Simulation summary

r2SCAN run on SnGe₂O₆ (P4₂/mnm), (110) surface plane finished: γ_surf = 1.13 J m⁻²
r2SCAN+rVV10 run on Ca₃HfSn₂N₆ (P3̄m1) finished: net magnetization = 0.00 μB/atom
r2SCAN run on Ba₇Bi₆InO₂₁ (R3̄) finished: computed VBM–CBM gap = 0.00 eV
r2SCAN run on Ag₂CdSiTe₄ (I4̄) finished: density = 5.69 g/cm^3, energy relative to the most stable decomposition products = -2 meV per atom, E_coh per atom = 2.80 eV/atom
r2SCAN run on Ta2NbB2 (Cmmm), (210) surface finished: γ_surf = 3.60 J m⁻²
r2SCAN run on LaCoTeO₆ (P312) finished: density = 6.01 g/cm^3, energy relative to the most stable decomposition products = -56 meV per atom, E_coh per atom = 5.13 eV/atom
HSE06 run on SrLaZrTaO₄N₂ (P2₁) finished: optical permittivity ε_opt = 5.56, wavenumber of the lowest optical phonon at the Γ point = 72 cm^-1, highest zone-centre phonon wavenumber with the longitudinal-optical (LO) correction = 994 cm^-1
HSEsol run on InAl3N4 (Pmn21) finished: volume = 11.3 A^3/atom
r2SCAN+rVV10 run on Zn₃Sn₂Te₅ (Cm) finished: volume = 30.3 A^3/atom
r2SCAN+rVV10 run on Th₄GeTeSe₂ (P4/mmm), (100) surface plane finished: γ_surf = 0.83 J m⁻²
r2SCAN run on KTlRe₂O₈ (Pmn2₁), (110) surface plane finished: γ_surf = 0.20 J m⁻²
r2SCAN+U run on Bi₂MnTiO₆ (Pm), (021) surface plane (remark: may be polar) finished: γ_surf = 0.82 J m⁻²
r2SCAN run on AlGe (Pbca) finished: net magnetization = 0.00 μB/atom
r2SCAN run on Ac₂Sn₂O₇ (Fd3̄m) finished: heat of formation = -2.76 eV/atom
r2SCAN run on InGaF6 (R-3) finished: volume = 13.0 A^3/atom
HSEsol run on Nd₃AlS₆ (Cmc2₁) finished: optical permittivity ε_opt = 5.63, wavenumber of the lowest optical phonon at the Γ point = 69 cm^-1, highest zone-centre phonon wavenumber with the longitudinal-optical (LO) correction = 479 cm^-1
HSE06 run on (S₂)(AsCl₃) (P1̄) finished: computed VBM–CBM gap = 1.34 eV
HSE06 run on LiSiS (R3̄m) finished: computed VBM–CBM gap = 1.69 eV
r2SCAN run on Sc2PdGa8 (P4/mmm) finished: heat of formation = -0.50 eV/atom
r2SCAN run on strontium subnitride (R3̄m), (101̄4) surface plane finished: γ_surf = 0.43 J m⁻²
phonons alone in PBEsol, with the spins held in order, at 300 K run on Fe₂NiPt (P4/mmm) finished: ρph(300 K) = 3.77 uOhm cm, electronic mean free path ℓ (300 K, phonon scattering only) = 36.1 nm
r2SCAN run on Cs₂CuNbTe₄ (Fddd) finished: heat of formation = -0.84 eV/atom
PBE0 run on cesium perrhenate (P2₁3) (remark: without LO-TO splitting) finished: highest-frequency Γ mode without LO–TO splitting = 1035 cm^-1
HSE06 run on CuZn₂ScO₄ (P3̄m1) finished: computed smallest direct gap = 3.49 eV
HSE06+D3 run on Sn2Sb2Te2S3 (P-3m1) (remark: without spin-orbit coupling) finished: computed VBM–CBM gap = 0.00 eV
HSE06 run on LaZnAlP₂O (P6₃mc) finished: net magnetization = 0.00 μB/atom
r2SCAN+rVV10 run on silicon ditelluride (I4̄2d), (213) surface plane (remark: may be polar) finished: γ_surf = 0.56 J m⁻²
Boltzmann equation in PET-MAD, on a structure that the potential relaxed and DFT didn't run on Cs2HfTiMo2As2O16 (P-1), temperature: 300 finished: average phonon linewidth-to-frequency ratio at 300 K from the Boltzmann transport equation with a machine-learned interatomic potential = 10.86 %
HSE06 run on GeSb₂I₂ (R3̄m) finished: min[E_CB2(k) − E_CB1(k)] for k near the CBM (HSE06, up to 5 eV) = 0.46 eV
HSE06 run on YP₃N₆ (Fdd2) finished: net magnetization = 0.00 μB/atom
Boltzmann equation in r2SCAN run on ScSnSbO6 (P42nm), temperature: 300 finished: r2SCAN direction-averaged lattice thermal conductivity κL at 300 K = 25.7 W/(m·K), 300 K lattice thermal conductivity (LTC) in the lowest-κ direction from r2SCAN Boltzmann transport calculations = 23.97 W/(m·K), anisotropy factor κ_lat(max)/κ_lat(min) at T = 300 K from the BTE with the r2SCAN meta-GGA = 1.21, mean relative spectral width of the phonon modes at 300 K from Boltzmann transport theory at the r²SCAN level = 0.91 %, fraction of the phonon thermal conductivity carried by interband tunneling at 300 K (r2SCAN BTE) = 1.50 %
r2SCAN run on BeGaAlO₄ (Pnma), (100) surface plane finished: γ_surf = 1.78 J m⁻²